| crystal | space group | case | theory | remark | result | experiment |
|---|---|---|---|---|---|---|
| AlCaO₄Sm | I4mm | temperature: 300 | HSE06 | - | lattice thermal cond. κ_latt ∥ c (T = 300 K, HSE06, Boltzmann eq.) 5.34 W/m-K | - |
| CaSe | P63/mmc | - | HSE06 | - | calculated bandgap 3.40 eV | CaSe (NaCl type, Fm-3m): band gap = 3.85 eV (single crystal, 2 K, indirect, X conduction band to Γ valence band) |
| BaF₈Sc₂ | C2/m | - | DD-RSH-CAM with spin-orbit coupling | - | calculated lowest direct band-to-band transition energy minus band gap in DD-RSH-CAM 0.05 eV | - |
| NaSe₄Sn₃ | I4/mmm | (100) slab | r2SCAN+rVV10 | - | work function φ 4.58 eV | - |
| Hf₂Pt₃Zn | P3̄m1 | (0001) slab | r²SCAN | - | γ_surf 1.29 J m⁻² | - |
| PbSm₂Te | I4₁/amd | - | r2SCAN+rVV10 | 4f moments left out | magnetic moment 0.00 μB/atom | - |
| VO | Pmmn | (111) surface | r2SCAN+U | - | γ_surf 1.93 J m⁻² | - |
| Al₂GaP₃ | Cc | - | ensemble Monte Carlo (on r2SCAN's valleys corrected by HSE06) | - | relative decrease in electron velocity between the peak-velocity field and twice that field 13 %; maximum electron drift velocity 1.31 10⁷ cm/s; field E at which electron vd reaches 90% of v_max 68 kV/cm; Monte Carlo electron mobility along the field 480 cm²/(V s); average electron energy at 100 kV/cm 0.151 eV; average electron transit velocity for the first 50 nm traveled in a 100 kV/cm field 1.32 10⁷ cm/s | - |
| Sr4GeN4 | P21/c | (110) surface | r²SCAN | - | γ_surf 0.89 J m⁻² | - |
| InNOZn | Pca2₁ | - | r2SCAN+rVV10 | - | enthalpy of formation -0.88 eV per atom | - |
| CsO₈P₂W | C2/m | - | r²SCAN | the magnetic order is undecided | magnetic moment 0.08 μB/atom | - |
| S₃Sb₄Se₃ | P2₁/m | - | r2SCAN+rVV10 | - | magnetic moment 0.00 μB/atom | - |